Relaxed structures from a DFT study of an adlayer of iPr-amd on Al/Cu-terminated η2-CuAl(001) (axes b < c < a)

They can include metastable forms and reference structures, such as a clean host or a free molecule. Learned potentials proposed many of the starting structures, and made any amorphous part.

A slab (Al72C8Cu66H17N2), relaxed in rev-vdW-DF2 with the first 96 atoms held:
165
Lattice="12.7364 0 0 -3.9308 11.6078 0 0 0 32.5" pbc="T T F"
Al 2.988 1.012 6
Al 9.356 1.012 6
Cu 0.957 2.48 6.026
Cu 7.325 2.48 6.026
Al 1.677 4.881 6
Al 8.045 4.881 6
Cu -0.354 6.35 6.026
Cu 6.015 6.35 6.026
Al 0.367 8.75 6
Al 6.735 8.75 6
Cu -1.664 10.219 6.026
Cu 4.704 10.219 6.026
Al 0.236 0.08 6.053
Al 6.604 0.08 6.053
Al -1.074 3.949 6.053
Al 5.294 3.949 6.053
Al -2.385 7.819 6.053
Al 3.984 7.819 6.053
Cu 3.058 3.192 7.314
Cu 9.426 3.192 7.314
Cu 1.748 7.061 7.314
Cu 8.116 7.061 7.314
Cu 0.438 10.931 7.314
Cu 6.806 10.931 7.314
Cu 5.284 1.789 7.399
Cu 11.652 1.789 7.399
Cu 3.973 5.659 7.399
Cu 10.341 5.659 7.399
Cu 2.663 9.528 7.399
Cu 9.031 9.528 7.399
Al 0.909 2.464 8.638
Al 7.277 2.464 8.638
Al -0.401 6.334 8.638
Al 5.967 6.334 8.638
Al -1.711 10.203 8.638
Al 4.657 10.203 8.638
Al 3.487 1.181 8.86
Al 9.855 1.181 8.86
Al 2.177 5.05 8.86
Al 8.545 5.05 8.86
Al 0.866 8.919 8.86
Al 7.235 8.919 8.86
Al 4.754 3.767 9.083
Al 11.123 3.767 9.083
Al 3.444 7.636 9.083
Al 9.812 7.636 9.083
Al 2.134 11.505 9.083
Al 8.502 11.505 9.083
Cu 1.69 0.572 10.321
Cu 8.059 0.572 10.321
Cu 0.38 4.442 10.321
Cu 6.748 4.442 10.321
Cu -0.93 8.311 10.321
Cu 5.438 8.311 10.321
Cu 2.605 3.039 10.406
Cu 8.974 3.039 10.406
Cu 1.295 6.908 10.406
Cu 7.663 6.908 10.406
Cu -0.015 10.777 10.406
Cu 6.353 10.777 10.406
Al 3.986 1.35 11.72
Al 10.354 1.35 11.72
Al 0.37 2.282 11.668
Al 6.738 2.282 11.668
Cu 4.707 3.75 11.694
Cu 11.075 3.75 11.694
Al 2.676 5.219 11.72
Al 9.044 5.219 11.72
Al -0.941 6.151 11.668
Al 5.427 6.151 11.668
Cu 3.397 7.62 11.694
Cu 9.765 7.62 11.694
Al 1.366 9.088 11.72
Al 7.734 9.088 11.72
Al -2.251 10.02 11.668
Al 4.117 10.02 11.668
Cu 2.086 11.489 11.694
Cu 8.455 11.489 11.694
Cu 1.75 0.593 12.982
Cu 8.119 0.593 12.982
Cu 0.44 4.462 12.982
Cu 6.808 4.462 12.982
Cu -0.87 8.331 12.982
Cu 5.498 8.331 12.982
Cu 2.666 3.059 13.067
Cu 9.034 3.059 13.067
Cu 1.355 6.928 13.067
Cu 7.723 6.928 13.067
Cu 0.045 10.798 13.067
Cu 6.413 10.798 13.067
Al 4.659 3.734 14.305
Al 11.028 3.734 14.305
Al 3.349 7.604 14.305
Al 9.717 7.604 14.305
Al 2.039 11.473 14.305
Al 8.407 11.473 14.305
Al 7.22 2.433 14.541
Al -0.464 6.308 14.538
Al 5.9 6.301 14.534
Al -1.768 10.184 14.548
Al 0.853 2.45 14.555
Al 4.635 10.212 14.586
Al 7.204 8.879 14.749
Al 3.424 1.157 14.779
Al 9.8 1.194 14.753
Al 2.131 5.038 14.758
Al 8.485 5.03 14.778
Al 0.808 8.895 14.759
Cu 2.82 9.55 16.038
Cu 5.438 1.84 16.07
Cu 11.807 1.83 16.085
Cu 10.497 5.704 16.08
Cu 4.117 5.767 16.099
Cu 5.002 8.175 16.079
Cu 9.188 9.583 16.08
Cu 1.216 0.416 16.186
Cu 7.594 0.37 16.183
Cu -0.082 4.293 16.18
Cu 6.281 4.284 16.157
Cu -1.39 8.149 16.164
Al 4 3.526 17.128
Al 10.35 3.483 17.147
Al 1.388 11.239 17.14
Al 7.666 11.207 17.136
Al 9.051 7.377 17.154
Cu 3.334 1.134 17.298
Cu 9.669 1.071 17.251
Al 1.347 2.633 17.318
Al 7.695 2.591 17.293
Cu 2.053 5.048 17.259
Cu 8.384 4.989 17.296
Al 0.125 6.524 17.258
Al 6.38 6.488 17.29
Cu 0.738 8.876 17.268
Cu 7.062 8.857 17.26
Al -1.273 10.344 17.311
Al 2.929 7.543 17.525
Al 4.882 10.175 17.576
H 8.767 0.316 19.296
H 2.832 5.819 19.269
N 3.434 7.77 19.394
N 4.296 9.957 19.423
H 5.154 5.72 19.911
H 6.431 0.26 20.106
C 3.133 6.49 20.105
C 3.811 8.878 20.058
C 4.58 11.239 20.135
H 6.672 10.747 20.433
H 1.103 7.099 20.605
C 4.375 5.812 20.686
C 7.298 0.3 20.785
H 7.531 1.362 20.964
H 4.114 4.796 21.023
C 1.908 6.481 21.03
C 5.855 11.232 20.988
H 1.532 5.448 21.099
H 10.084 0.664 21.189
H 4.818 6.345 21.54
C 3.621 8.92 21.557
H 3.071 11.467 21.745
H 2.558 9.098 21.781
H 3.899 7.971 22.02
H 4.206 9.706 22.028
H 5.755 10.724 21.957
H 2.115 6.825 22.051

A slab (Al72C8Cu66H17N2), relaxed in rev-vdW-DF2 with the first 96 atoms held:
165
Lattice="12.7364 0 0 -3.9308 11.6078 0 0 0 32.5" pbc="T T F"
Al 2.988 1.012 6
Al 9.356 1.012 6
Cu 0.957 2.48 6.026
Cu 7.325 2.48 6.026
Al 1.677 4.881 6
Al 8.045 4.881 6
Cu -0.354 6.35 6.026
Cu 6.015 6.35 6.026
Al 0.367 8.75 6
Al 6.735 8.75 6
Cu -1.664 10.219 6.026
Cu 4.704 10.219 6.026
Al 0.236 0.08 6.053
Al 6.604 0.08 6.053
Al -1.074 3.949 6.053
Al 5.294 3.949 6.053
Al -2.385 7.819 6.053
Al 3.984 7.819 6.053
Cu 3.058 3.192 7.314
Cu 9.426 3.192 7.314
Cu 1.748 7.061 7.314
Cu 8.116 7.061 7.314
Cu 0.438 10.931 7.314
Cu 6.806 10.931 7.314
Cu 5.284 1.789 7.399
Cu 11.652 1.789 7.399
Cu 3.973 5.659 7.399
Cu 10.341 5.659 7.399
Cu 2.663 9.528 7.399
Cu 9.031 9.528 7.399
Al 0.909 2.464 8.638
Al 7.277 2.464 8.638
Al -0.401 6.334 8.638
Al 5.967 6.334 8.638
Al -1.711 10.203 8.638
Al 4.657 10.203 8.638
Al 3.487 1.181 8.86
Al 9.855 1.181 8.86
Al 2.177 5.05 8.86
Al 8.545 5.05 8.86
Al 0.866 8.919 8.86
Al 7.235 8.919 8.86
Al 4.754 3.767 9.083
Al 11.123 3.767 9.083
Al 3.444 7.636 9.083
Al 9.812 7.636 9.083
Al 2.134 11.505 9.083
Al 8.502 11.505 9.083
Cu 1.69 0.572 10.321
Cu 8.059 0.572 10.321
Cu 0.38 4.442 10.321
Cu 6.748 4.442 10.321
Cu -0.93 8.311 10.321
Cu 5.438 8.311 10.321
Cu 2.605 3.039 10.406
Cu 8.974 3.039 10.406
Cu 1.295 6.908 10.406
Cu 7.663 6.908 10.406
Cu -0.015 10.777 10.406
Cu 6.353 10.777 10.406
Al 3.986 1.35 11.72
Al 10.354 1.35 11.72
Al 0.37 2.282 11.668
Al 6.738 2.282 11.668
Cu 4.707 3.75 11.694
Cu 11.075 3.75 11.694
Al 2.676 5.219 11.72
Al 9.044 5.219 11.72
Al -0.941 6.151 11.668
Al 5.427 6.151 11.668
Cu 3.397 7.62 11.694
Cu 9.765 7.62 11.694
Al 1.366 9.088 11.72
Al 7.734 9.088 11.72
Al -2.251 10.02 11.668
Al 4.117 10.02 11.668
Cu 2.086 11.489 11.694
Cu 8.455 11.489 11.694
Cu 1.75 0.593 12.982
Cu 8.119 0.593 12.982
Cu 0.44 4.462 12.982
Cu 6.808 4.462 12.982
Cu -0.87 8.331 12.982
Cu 5.498 8.331 12.982
Cu 2.666 3.059 13.067
Cu 9.034 3.059 13.067
Cu 1.355 6.928 13.067
Cu 7.723 6.928 13.067
Cu 0.045 10.798 13.067
Cu 6.413 10.798 13.067
Al 4.659 3.734 14.305
Al 11.028 3.734 14.305
Al 3.349 7.604 14.305
Al 9.717 7.604 14.305
Al 2.039 11.473 14.305
Al 8.407 11.473 14.305
Al 7.22 2.433 14.542
Al -0.465 6.307 14.538
Al 5.9 6.301 14.535
Al -1.768 10.183 14.547
Al 0.853 2.45 14.554
Al 4.633 10.211 14.584
Al 7.204 8.879 14.749
Al 3.424 1.157 14.778
Al 9.8 1.193 14.753
Al 2.131 5.038 14.758
Al 8.485 5.03 14.778
Al 0.808 8.895 14.759
Cu 2.82 9.549 16.039
Cu 5.438 1.84 16.069
Cu 11.807 1.83 16.085
Cu 10.497 5.704 16.08
Cu 4.116 5.768 16.099
Cu 5.001 8.174 16.079
Cu 9.19 9.582 16.079
Cu 1.216 0.415 16.185
Cu 7.593 0.372 16.184
Cu -0.082 4.293 16.181
Cu 6.281 4.284 16.158
Cu -1.388 8.149 16.165
Al 4.001 3.526 17.127
Al 10.35 3.483 17.147
Al 1.388 11.239 17.138
Al 7.669 11.207 17.137
Al 9.052 7.376 17.154
Cu 3.334 1.134 17.297
Cu 9.67 1.072 17.252
Al 1.348 2.633 17.317
Al 7.696 2.59 17.295
Cu 2.055 5.047 17.259
Cu 8.384 4.989 17.297
Al 0.13 6.525 17.255
Al 6.378 6.487 17.293
Cu 0.74 8.875 17.271
Cu 7.064 8.856 17.257
Al -1.273 10.344 17.31
Al 2.931 7.548 17.537
Al 4.884 10.181 17.564
H 2.942 5.776 19.248
H 8.89 0.27 19.32
N 3.497 7.738 19.402
N 4.362 9.925 19.415
H 6.56 0.353 19.922
H 5.269 5.795 20.085
C 3.196 6.45 20.098
C 3.975 8.807 20.058
C 4.648 11.197 20.144
H 1.111 6.976 20.397
C 7.323 0.253 20.711
H 6.677 10.599 20.659
C 4.395 5.762 20.755
H 4.146 4.703 20.927
C 1.915 6.459 20.942
H 7.573 1.265 21.067
H 1.594 5.419 21.111
C 5.861 11.203 21.084
H 10.156 0.63 21.175
H 2.937 11.313 21.548
C 4.153 8.745 21.558
H 4.688 6.195 21.721
H 5.214 8.562 21.786
H 2.021 6.936 21.926
H 3.564 7.954 22.016
H 3.873 9.689 22.031
H 5.647 10.839 22.097

A slab (Al72C8Cu66H17N2), relaxed in rev-vdW-DF2 with the first 96 atoms held:
165
Lattice="12.7364 0 0 -3.9308 11.6078 0 0 0 32.5" pbc="T T F"
Al 2.988 1.012 6
Al 9.356 1.012 6
Cu 0.957 2.48 6.026
Cu 7.325 2.48 6.026
Al 1.677 4.881 6
Al 8.045 4.881 6
Cu -0.354 6.35 6.026
Cu 6.015 6.35 6.026
Al 0.367 8.75 6
Al 6.735 8.75 6
Cu -1.664 10.219 6.026
Cu 4.704 10.219 6.026
Al 0.236 0.08 6.053
Al 6.604 0.08 6.053
Al -1.074 3.949 6.053
Al 5.294 3.949 6.053
Al -2.385 7.819 6.053
Al 3.984 7.819 6.053
Cu 3.058 3.192 7.314
Cu 9.426 3.192 7.314
Cu 1.748 7.061 7.314
Cu 8.116 7.061 7.314
Cu 0.438 10.931 7.314
Cu 6.806 10.931 7.314
Cu 5.284 1.789 7.399
Cu 11.652 1.789 7.399
Cu 3.973 5.659 7.399
Cu 10.341 5.659 7.399
Cu 2.663 9.528 7.399
Cu 9.031 9.528 7.399
Al 0.909 2.464 8.638
Al 7.277 2.464 8.638
Al -0.401 6.334 8.638
Al 5.967 6.334 8.638
Al -1.711 10.203 8.638
Al 4.657 10.203 8.638
Al 3.487 1.181 8.86
Al 9.855 1.181 8.86
Al 2.177 5.05 8.86
Al 8.545 5.05 8.86
Al 0.866 8.919 8.86
Al 7.235 8.919 8.86
Al 4.754 3.767 9.083
Al 11.123 3.767 9.083
Al 3.444 7.636 9.083
Al 9.812 7.636 9.083
Al 2.134 11.505 9.083
Al 8.502 11.505 9.083
Cu 1.69 0.572 10.321
Cu 8.059 0.572 10.321
Cu 0.38 4.442 10.321
Cu 6.748 4.442 10.321
Cu -0.93 8.311 10.321
Cu 5.438 8.311 10.321
Cu 2.605 3.039 10.406
Cu 8.974 3.039 10.406
Cu 1.295 6.908 10.406
Cu 7.663 6.908 10.406
Cu -0.015 10.777 10.406
Cu 6.353 10.777 10.406
Al 3.986 1.35 11.72
Al 10.354 1.35 11.72
Al 0.37 2.282 11.668
Al 6.738 2.282 11.668
Cu 4.707 3.75 11.694
Cu 11.075 3.75 11.694
Al 2.676 5.219 11.72
Al 9.044 5.219 11.72
Al -0.941 6.151 11.668
Al 5.427 6.151 11.668
Cu 3.397 7.62 11.694
Cu 9.765 7.62 11.694
Al 1.366 9.088 11.72
Al 7.734 9.088 11.72
Al -2.251 10.02 11.668
Al 4.117 10.02 11.668
Cu 2.086 11.489 11.694
Cu 8.455 11.489 11.694
Cu 1.75 0.593 12.982
Cu 8.119 0.593 12.982
Cu 0.44 4.462 12.982
Cu 6.808 4.462 12.982
Cu -0.87 8.331 12.982
Cu 5.498 8.331 12.982
Cu 2.666 3.059 13.067
Cu 9.034 3.059 13.067
Cu 1.355 6.928 13.067
Cu 7.723 6.928 13.067
Cu 0.045 10.798 13.067
Cu 6.413 10.798 13.067
Al 4.659 3.734 14.305
Al 11.028 3.734 14.305
Al 3.349 7.604 14.305
Al 9.717 7.604 14.305
Al 2.039 11.473 14.305
Al 8.407 11.473 14.305
Al 0.842 2.428 14.526
Al -0.476 6.31 14.529
Al 5.905 6.309 14.541
Al 7.219 2.448 14.555
Al -1.722 10.213 14.608
Al 4.603 10.182 14.55
Al 8.498 5.038 14.749
Al 3.426 1.196 14.753
Al 9.791 1.159 14.777
Al 2.115 5.027 14.777
Al 0.829 8.874 14.761
Al 7.178 8.895 14.768
Cu 5.434 1.824 16.087
Cu 11.81 1.837 16.07
Cu -0.091 4.291 16.148
Cu 4.127 5.706 16.079
Cu 10.48 5.766 16.089
Cu -1.379 8.189 16.115
Cu 9.193 9.543 16.066
Cu 2.819 9.579 16.08
Cu 1.22 0.36 16.192
Cu 7.582 0.41 16.18
Cu 6.279 4.288 16.177
Cu 4.981 8.146 16.165
Al 3.983 3.482 17.143
Al 10.355 3.516 17.101
Al 1.293 11.201 17.124
Al 7.729 11.226 17.111
Al 1.346 2.606 17.246
Cu 8.411 5.035 17.241
Al 2.682 7.382 17.158
Cu 3.294 1.056 17.254
Cu 9.695 1.128 17.294
Al 7.703 2.623 17.32
Cu 2.017 4.996 17.295
Al 0.022 6.496 17.269
Al 6.484 6.514 17.27
Cu 0.681 8.867 17.28
Cu 7.107 8.859 17.286
Al 5.088 10.335 17.317
Al 9.29 7.517 17.541
Al -1.525 10.189 17.677
H 0.694 0.756 19.223
H 9.14 5.708 19.218
N 9.939 7.581 19.394
H -1.183 5.362 19.54
N -2.093 9.835 19.532
H 3.339 0.704 19.62
C 9.638 6.267 20.044
C -2.323 8.62 20.089
C 0.618 0.282 20.212
H 8.487 11.311 20.249
C 10.843 5.386 20.383
H 10.49 4.355 20.547
C -2.109 10.987 20.492
C 3.138 0.152 20.555
H 0.059 11.084 20.731
H 7.747 6.991 20.828
H 0.561 1.083 20.965
C 8.567 6.326 21.138
H 8.148 5.317 21.274
H -1.334 5.686 21.28
H 3.096 0.89 21.371
H -2.279 10.589 21.497
C -1.981 8.434 21.559
H -1.773 7.389 21.777
H -1.086 9.014 21.817
H 8.943 6.662 22.112
H -2.801 8.75 22.221

A slab (Al72C8Cu66H17N2), relaxed in rev-vdW-DF2 with the first 96 atoms held:
165
Lattice="12.7364 0 0 -3.9308 11.6078 0 0 0 32.5" pbc="T T F"
Al 2.988 1.012 6
Al 9.356 1.012 6
Cu 0.957 2.48 6.026
Cu 7.325 2.48 6.026
Al 1.677 4.881 6
Al 8.045 4.881 6
Cu -0.354 6.35 6.026
Cu 6.015 6.35 6.026
Al 0.367 8.75 6
Al 6.735 8.75 6
Cu -1.664 10.219 6.026
Cu 4.704 10.219 6.026
Al 0.236 0.08 6.053
Al 6.604 0.08 6.053
Al -1.074 3.949 6.053
Al 5.294 3.949 6.053
Al -2.385 7.819 6.053
Al 3.984 7.819 6.053
Cu 3.058 3.192 7.314
Cu 9.426 3.192 7.314
Cu 1.748 7.061 7.314
Cu 8.116 7.061 7.314
Cu 0.438 10.931 7.314
Cu 6.806 10.931 7.314
Cu 5.284 1.789 7.399
Cu 11.652 1.789 7.399
Cu 3.973 5.659 7.399
Cu 10.341 5.659 7.399
Cu 2.663 9.528 7.399
Cu 9.031 9.528 7.399
Al 0.909 2.464 8.638
Al 7.277 2.464 8.638
Al -0.401 6.334 8.638
Al 5.967 6.334 8.638
Al -1.711 10.203 8.638
Al 4.657 10.203 8.638
Al 3.487 1.181 8.86
Al 9.855 1.181 8.86
Al 2.177 5.05 8.86
Al 8.545 5.05 8.86
Al 0.866 8.919 8.86
Al 7.235 8.919 8.86
Al 4.754 3.767 9.083
Al 11.123 3.767 9.083
Al 3.444 7.636 9.083
Al 9.812 7.636 9.083
Al 2.134 11.505 9.083
Al 8.502 11.505 9.083
Cu 1.69 0.572 10.321
Cu 8.059 0.572 10.321
Cu 0.38 4.442 10.321
Cu 6.748 4.442 10.321
Cu -0.93 8.311 10.321
Cu 5.438 8.311 10.321
Cu 2.605 3.039 10.406
Cu 8.974 3.039 10.406
Cu 1.295 6.908 10.406
Cu 7.663 6.908 10.406
Cu -0.015 10.777 10.406
Cu 6.353 10.777 10.406
Al 3.986 1.35 11.72
Al 10.354 1.35 11.72
Al 0.37 2.282 11.668
Al 6.738 2.282 11.668
Cu 4.707 3.75 11.694
Cu 11.075 3.75 11.694
Al 2.676 5.219 11.72
Al 9.044 5.219 11.72
Al -0.941 6.151 11.668
Al 5.427 6.151 11.668
Cu 3.397 7.62 11.694
Cu 9.765 7.62 11.694
Al 1.366 9.088 11.72
Al 7.734 9.088 11.72
Al -2.251 10.02 11.668
Al 4.117 10.02 11.668
Cu 2.086 11.489 11.694
Cu 8.455 11.489 11.694
Cu 1.75 0.593 12.982
Cu 8.119 0.593 12.982
Cu 0.44 4.462 12.982
Cu 6.808 4.462 12.982
Cu -0.87 8.331 12.982
Cu 5.498 8.331 12.982
Cu 2.666 3.059 13.067
Cu 9.034 3.059 13.067
Cu 1.355 6.928 13.067
Cu 7.723 6.928 13.067
Cu 0.045 10.798 13.067
Cu 6.413 10.798 13.067
Al 4.659 3.734 14.305
Al 11.028 3.734 14.305
Al 3.349 7.604 14.305
Al 9.717 7.604 14.305
Al 2.039 11.473 14.305
Al 8.407 11.473 14.305
Al 7.22 2.433 14.542
Al -0.465 6.307 14.537
Al 5.901 6.301 14.536
Al -1.768 10.183 14.547
Al 0.853 2.45 14.554
Al 4.633 10.211 14.584
Al 7.204 8.879 14.749
Al 3.424 1.157 14.778
Al 9.8 1.193 14.753
Al 2.131 5.038 14.757
Al 8.484 5.03 14.778
Al 0.808 8.895 14.759
Cu 2.819 9.55 16.038
Cu 5.438 1.84 16.069
Cu 11.807 1.83 16.085
Cu 10.497 5.704 16.08
Cu 4.116 5.768 16.099
Cu 5.001 8.175 16.079
Cu 9.19 9.582 16.079
Cu 1.216 0.416 16.185
Cu 7.593 0.372 16.184
Cu -0.082 4.293 16.181
Cu 6.281 4.285 16.158
Cu -1.388 8.149 16.165
Al 4.001 3.526 17.127
Al 10.35 3.483 17.147
Al 1.387 11.239 17.138
Al 7.668 11.207 17.137
Al 9.051 7.376 17.154
Cu 3.334 1.134 17.297
Cu 9.669 1.072 17.252
Al 1.347 2.633 17.317
Al 7.695 2.59 17.295
Cu 2.054 5.047 17.258
Cu 8.384 4.989 17.297
Al 0.13 6.525 17.255
Al 6.377 6.487 17.293
Cu 0.739 8.875 17.27
Cu 7.063 8.856 17.257
Al -1.273 10.344 17.31
Al 2.93 7.548 17.535
Al 4.882 10.181 17.565
H 2.931 5.778 19.248
H 8.875 0.273 19.32
N 3.493 7.738 19.401
N 4.357 9.925 19.415
H 6.543 0.342 19.92
H 5.258 5.784 20.077
C 3.189 6.45 20.098
C 3.971 8.806 20.058
C 4.636 11.199 20.144
H 1.105 6.979 20.396
C 7.306 0.248 20.709
H 6.668 10.613 20.663
C 4.387 5.758 20.751
H 4.133 4.7 20.928
C 1.909 6.465 20.943
H 7.549 1.261 21.065
H 1.587 5.426 21.117
C 5.847 11.211 21.087
H 10.135 0.641 21.178
H 2.923 11.306 21.546
C 4.152 8.744 21.558
H 4.687 6.192 21.714
H 5.214 8.569 21.783
H 2.016 6.946 21.925
H 3.57 7.948 22.015
H 3.866 9.685 22.032
H 5.633 10.846 22.099

A slab (Al72C8Cu66H17N2), relaxed in rev-vdW-DF2 with the first 96 atoms held:
165
Lattice="12.7364 0 0 -3.9308 11.6078 0 0 0 32.5" pbc="T T F"
Al 2.988 1.012 6
Al 9.356 1.012 6
Cu 0.957 2.48 6.026
Cu 7.325 2.48 6.026
Al 1.677 4.881 6
Al 8.045 4.881 6
Cu -0.354 6.35 6.026
Cu 6.015 6.35 6.026
Al 0.367 8.75 6
Al 6.735 8.75 6
Cu -1.664 10.219 6.026
Cu 4.704 10.219 6.026
Al 0.236 0.08 6.053
Al 6.604 0.08 6.053
Al -1.074 3.949 6.053
Al 5.294 3.949 6.053
Al -2.385 7.819 6.053
Al 3.984 7.819 6.053
Cu 3.058 3.192 7.314
Cu 9.426 3.192 7.314
Cu 1.748 7.061 7.314
Cu 8.116 7.061 7.314
Cu 0.438 10.931 7.314
Cu 6.806 10.931 7.314
Cu 5.284 1.789 7.399
Cu 11.652 1.789 7.399
Cu 3.973 5.659 7.399
Cu 10.341 5.659 7.399
Cu 2.663 9.528 7.399
Cu 9.031 9.528 7.399
Al 0.909 2.464 8.638
Al 7.277 2.464 8.638
Al -0.401 6.334 8.638
Al 5.967 6.334 8.638
Al -1.711 10.203 8.638
Al 4.657 10.203 8.638
Al 3.487 1.181 8.86
Al 9.855 1.181 8.86
Al 2.177 5.05 8.86
Al 8.545 5.05 8.86
Al 0.866 8.919 8.86
Al 7.235 8.919 8.86
Al 4.754 3.767 9.083
Al 11.123 3.767 9.083
Al 3.444 7.636 9.083
Al 9.812 7.636 9.083
Al 2.134 11.505 9.083
Al 8.502 11.505 9.083
Cu 1.69 0.572 10.321
Cu 8.059 0.572 10.321
Cu 0.38 4.442 10.321
Cu 6.748 4.442 10.321
Cu -0.93 8.311 10.321
Cu 5.438 8.311 10.321
Cu 2.605 3.039 10.406
Cu 8.974 3.039 10.406
Cu 1.295 6.908 10.406
Cu 7.663 6.908 10.406
Cu -0.015 10.777 10.406
Cu 6.353 10.777 10.406
Al 3.986 1.35 11.72
Al 10.354 1.35 11.72
Al 0.37 2.282 11.668
Al 6.738 2.282 11.668
Cu 4.707 3.75 11.694
Cu 11.075 3.75 11.694
Al 2.676 5.219 11.72
Al 9.044 5.219 11.72
Al -0.941 6.151 11.668
Al 5.427 6.151 11.668
Cu 3.397 7.62 11.694
Cu 9.765 7.62 11.694
Al 1.366 9.088 11.72
Al 7.734 9.088 11.72
Al -2.251 10.02 11.668
Al 4.117 10.02 11.668
Cu 2.086 11.489 11.694
Cu 8.455 11.489 11.694
Cu 1.75 0.593 12.982
Cu 8.119 0.593 12.982
Cu 0.44 4.462 12.982
Cu 6.808 4.462 12.982
Cu -0.87 8.331 12.982
Cu 5.498 8.331 12.982
Cu 2.666 3.059 13.067
Cu 9.034 3.059 13.067
Cu 1.355 6.928 13.067
Cu 7.723 6.928 13.067
Cu 0.045 10.798 13.067
Cu 6.413 10.798 13.067
Al 4.659 3.734 14.305
Al 11.028 3.734 14.305
Al 3.349 7.604 14.305
Al 9.717 7.604 14.305
Al 2.039 11.473 14.305
Al 8.407 11.473 14.305
Al 7.222 2.433 14.544
Al -0.464 6.307 14.538
Al 5.901 6.3 14.535
Al -1.767 10.183 14.546
Al 0.853 2.45 14.554
Al 4.632 10.212 14.583
Al 7.205 8.88 14.747
Al 3.424 1.157 14.778
Al 9.8 1.193 14.753
Al 2.131 5.038 14.757
Al 8.485 5.031 14.779
Al 0.808 8.895 14.761
Cu 2.821 9.55 16.041
Cu 5.439 1.839 16.069
Cu 11.808 1.83 16.085
Cu 10.498 5.703 16.08
Cu 4.116 5.767 16.098
Cu 5.003 8.173 16.075
Cu 9.192 9.58 16.077
Cu 1.217 0.415 16.185
Cu 7.594 0.371 16.187
Cu -0.081 4.293 16.181
Cu 6.282 4.283 16.159
Cu -1.386 8.148 16.164
Al 4.002 3.526 17.127
Al 10.35 3.482 17.147
Al 1.391 11.24 17.145
Al 7.67 11.206 17.131
Al 9.054 7.375 17.154
Cu 3.335 1.133 17.298
Cu 9.671 1.071 17.252
Al 1.349 2.633 17.317
Al 7.695 2.588 17.301
Cu 2.055 5.048 17.259
Cu 8.385 4.988 17.297
Al 0.131 6.525 17.256
Al 6.379 6.487 17.292
Cu 0.743 8.874 17.273
Cu 7.067 8.854 17.253
Al -1.27 10.343 17.309
Al 2.936 7.549 17.538
Al 4.887 10.18 17.558
H 2.906 5.785 19.247
H 8.993 0.235 19.33
N 3.511 7.732 19.401
N 4.41 9.906 19.419
H 6.692 0.375 20.021
H 5.246 5.75 20.061
C 3.187 6.449 20.096
C 4.021 8.787 20.058
C 4.762 11.157 20.155
H 1.115 7.011 20.411
H 6.791 10.491 20.576
C 4.374 5.724 20.735
C 7.481 0.244 20.779
H 4.104 4.668 20.89
C 1.916 6.488 20.954
C 6.011 11.109 21.046
H 10.34 0.523 21.143
H 7.776 1.244 21.135
H 1.581 5.455 21.139
C 4.236 8.702 21.552
H 3.112 11.31 21.628
H 4.681 6.133 21.707
H 5.293 8.467 21.748
H 2.04 6.974 21.931
H 3.624 7.933 22.017
H 4.013 9.651 22.041
H 5.827 10.73 22.059
